At the rev-vdW-DF2 level, the reaction Al(CH3)2Cl* → Al(CH3)2* + Cl* on Al-terminated γ-TiAl(110) precovered with 6.6 I per nm² (supercell area of 1.37 nm²) (remark: the surface itself rearranges; the layer rearranges into a higher form than its reference, and a lower one may exist; may include a further rebuilding of the surface) shows an Al–Cl distance in the transition state, breaking bond of 2.74 angstrom, a magnitude of the imaginary frequency at the transition state in the rigid-slab approximation of 52 cm^-1, a net adsorbate charge at the transition state from Bader analysis of -0.11 e and a ZPE(TS) − ZPE(reactant state) of 0.00 eV.